Computed values

| compound | space group | case | functional | result |
|---|---|---|---|---|
| trigonal Al₃O₆Sc | P3̄m1, trigonal | - | PBEsol | cell parameter a 3.116 Å; lattice constant c 11.58 Å; density ρ 3.785 g/cm³; average nearest-neighbour interatomic distance 1.893 Å; shortest center-to-vertex distance in the Al coordination polyhedron 1.799 Å; longest Al–X distance (X = first-shell neighbor) 2.017 Å |
| orthorhombic KO₆Pb₂Sc | Amm2, orthorhombic | at 10 GPa | r2SCAN | cell parameter a 8.267 Å; b 5.760 Å; lattice constant c 5.895 Å; density ρ 7.034 g/cm³; average nearest-neighbour interatomic distance 2.127 Å; mean distance d_avg of the 6 nearest atoms from the Pb site 2.105 Å |